Formula & Space group & System & Theory & Remark & Result \\
\hline
GaRh$_{2}$YGe & P4/nmm & in the YRh$_{2}$GaSi lattice & MACE-MPA-0 (machine-learned potential) & - & elastic constant C$_{44}$ 25.21 GPa; Poisson's ratio from the Hill-averaged bulk and shear moduli 0.410; aggregate compressional wave velocity V$_{P}$ 4.711 km/s; S-wave velocity of the polycrystalline material 1.836 km/s; Debye temperature Θ$_{D}$ from the average sound velocity 239.8 K \\
TiPt$_{4}$CoRu$_{2}$ & P4/mmm & - & PET-OMat-S (machine-learned potential) & not the ground state & elastic constant C$_{44}$ 153.6 GPa; Poisson's ratio from the Hill-averaged bulk and shear moduli 0.268; aggregate compressional wave velocity V$_{P}$ 5.059 km/s; S-wave velocity of the polycrystalline material 2.849 km/s; Debye temperature Θ$_{D}$ from the average sound velocity 387.2 K \\
LiTiCoSn & F-43m & - & r2SCAN meta-GGA & - & elastic constant C$_{44}$ 84.88 GPa; Poisson's ratio from the Hill-averaged bulk and shear moduli 0.260; aggregate compressional wave velocity V$_{P}$ 5.873 km/s; S-wave velocity of the polycrystalline material 3.346 km/s; Debye temperature Θ$_{D}$ from the average sound velocity 459.6 K \\
AuCu$_{3}$S$_{2}$ & R32 & - & MACE-MPA-0 (machine-learned potential) & - & elastic constant C$_{44}$ 1.72 GPa; Poisson's ratio from the Hill-averaged bulk and shear moduli 0.433 \\
Ga4B2P5Sb & P3m1 & - & PET-OMat-S (machine-learned potential) & - & elastic constant C$_{44}$ 26.54 GPa; Poisson's ratio from the Hill-averaged bulk and shear moduli 0.316; empirically estimated Vickers hardness 5.221 GPa; aggregate compressional wave velocity V$_{P}$ 5.492 km/s; S-wave velocity of the polycrystalline material 2.848 km/s; Debye temperature Θ$_{D}$ from the average sound velocity 357.3 K \\
V3IrNi3Si5 & R3m & - & MACE-MPA-0 (machine-learned potential) & - & elastic constant C$_{44}$ 40.96 GPa; Poisson's ratio from the Hill-averaged bulk and shear moduli 0.378; aggregate compressional wave velocity V$_{P}$ 5.289 km/s; S-wave velocity of the polycrystalline material 2.340 km/s; Debye temperature Θ$_{D}$ from the average sound velocity 324.9 K \\
Hg$_{4}$Cd$_{2}$S$_{5}$Se & P3m1 & - & Stillinger-Weber (force field) & - & elastic constant C$_{44}$ 24.81 GPa; Poisson's ratio from the Hill-averaged bulk and shear moduli 0.310; aggregate compressional wave velocity V$_{P}$ 3.835 km/s; S-wave velocity of the polycrystalline material 2.010 km/s; Debye temperature Θ$_{D}$ from the average sound velocity 227.5 K \\
NiCo2 & Fd-3m & on the lattice of RhCo2 & DFT (PBEsol) & - & elastic constant C$_{44}$ 76.82 GPa; highest spin moment of any atom 1.754 μB; Poisson's ratio from the Hill-averaged bulk and shear moduli 0.313; aggregate compressional wave velocity V$_{P}$ 5.389 km/s; S-wave velocity of the polycrystalline material 2.813 km/s; Debye temperature Θ$_{D}$ from the average sound velocity 412.7 K \\
CoTa$_{4}$Nb$_{5}$ & P4/mmm & - & SevenNet-l3i5 (machine-learned potential) & - & elastic constant C$_{44}$ 9.05 GPa; Poisson's ratio from the Hill-averaged bulk and shear moduli 0.451; aggregate compressional wave velocity V$_{P}$ 4.220 km/s; S-wave velocity of the polycrystalline material 1.262 km/s; Debye temperature Θ$_{D}$ from the average sound velocity 164.6 K \\
Co5CuAl4 & P4/mmm & - & PET-OMat-S (machine-learned potential) & - & elastic constant C$_{44}$ 138.9 GPa; Poisson's ratio from the Hill-averaged bulk and shear moduli 0.261; aggregate compressional wave velocity V$_{P}$ 6.748 km/s; S-wave velocity of the polycrystalline material 3.839 km/s; Debye temperature Θ$_{D}$ from the average sound velocity 562.5 K \\
Mo$_{8}$W & I4/mmm & - & EAM (force field) & - & elastic constant C$_{44}$ 117.6 GPa; Poisson's ratio from the Hill-averaged bulk and shear moduli 0.300; aggregate compressional wave velocity V$_{P}$ 6.296 km/s; S-wave velocity of the polycrystalline material 3.367 km/s; Debye temperature Θ$_{D}$ from the average sound velocity 447.3 K \\
NbAu$_{3}$S$_{3}$Se & R3m & - & PET-OMat-S (machine-learned potential) & - & elastic constant C$_{44}$ 19.41 GPa; Poisson's ratio from the Hill-averaged bulk and shear moduli 0.299; aggregate compressional wave velocity V$_{P}$ 2.916 km/s; S-wave velocity of the polycrystalline material 1.562 km/s; Debye temperature Θ$_{D}$ from the average sound velocity 172.2 K \\